β-silicon nitride (space group P63/m), complex of the N vacancy and a Si-on-N antisite defect, charge -3, spin 1/2, on the N site with 3 Si at a mean 1.74 Å and the N site with 3 Si at a mean 1.74 Å, about C1 symmetry, nucleus: Si with 4 N at 1.71 to 1.75 Å, 3.23 Å from the atom with the most spin; PBEsol on HSE06 geometries (remark: the isotropic part lacks core polarization); isotropic hyperfine interaction with the ²⁹Si nucleus -54.8 MHz; anisotropic ²⁹Si hyperfine constant b (A∥ = a + 2b) -2.63 MHz
silicon (Si), complex of a substitutional Sn dopant and a substitutional N dopant, charge 0, spin 1/2, about C3v symmetry, nucleus: Si with 4 Si at 2.35 to 2.36 Å, 7.78 Å from the atom with the most spin, mean of 3 alike; PBEsol on HSE06 geometries (remark: the isotropic part lacks core polarization); isotropic hyperfine interaction with the ²⁹Si nucleus -6.65 MHz; anisotropic ²⁹Si hyperfine constant b (A∥ = a + 2b) -0.61 MHz
4H-silicon carbide (space group P63mc), complex of the Si vacancy and a C-on-Si antisite defect, 4H polytype, charge -1, spin 3/2, on the hexagonal site of Si and the quasi-cubic site of Si, about Cs symmetry, nucleus: Si with 4 C at 1.84 to 1.93 Å, 3.52 Å from the atom with the most spin, mean of 2 alike; PBEsol on HSE06 geometries (remark: the isotropic part lacks core polarization); isotropic hyperfine interaction with the ²⁹Si nucleus 6.46 MHz; anisotropic ²⁹Si hyperfine constant b (A∥ = a + 2b) -0.33 MHz
zinc blende Si0.5Ge0.5, Fe interstitial defect, an ordered alloy, charge 0, spin 1, about Td symmetry, nucleus: Si with 4 Ge at 2.40 Å, 9.9 Å from the atom with the most spin, mean of 12 alike; DD-PBE0 on HSE06 geometries (remark: the isotropic part lacks core polarization); isotropic hyperfine interaction with the ²⁹Si nucleus 0.94 MHz; anisotropic ²⁹Si hyperfine constant b (A∥ = a + 2b) 0.07 MHz